wurtzite GaN (#186), H interstitial paired with N-site As (H(i)–As(N)), charge 0, spin 1/2, about Cs symmetry, nucleus: N with 1 H at 1.06 Å and 3 Ga at 1.90 Å, 2.87 Å from the atom with the most spin
functional: HSE06
remark: this charge is never the stable one
¹⁴N isotropic hyperfine coupling constant: 61.3 MHz
¹⁴N dipolar HFCC A_dip (A∥ = A_iso + 2A_dip): 9.09 MHz
¹⁴N nuclear quadrupole coupling constant: 0.70 MHz
EFG asymmetry parameter η: 0.40
net spin within the atom's Voronoi cell: 0.155 electrons
s contribution to the site's PAW-sphere spin magnetisation: 0.021 electrons